First-principles data

Formula, Symmetry, Functional, Remark, Formation enthalpy [eV/atom]
LaNiCuSi2, "P4/nmm, No. 129", MS-PBEl, doubtful: it includes the strain energy of another functional's geometry, -0.65